Simulation summary

PBEsol gives InSc2YN4 (Cm, No. 8) (+0.5% axial strain in the [100] direction) a longest center-to-vertex distance in the Sc coordination polyhedron of 2.376 Å and an average transverse strain of -0.102 %. PBEsol gives a sheet of WMoS4 (-1% uniaxial strain along a shortest lattice vector) an ionization energy of 5.8 eV.